Calculations on FeNiB2 (Pmn21) (+1.2% biaxial strain in the (001) plane) with GGA-PBE (remark: doubtful) yield a density of states within about 0.2 eV of the Fermi level of 0.392 states/eV per atom.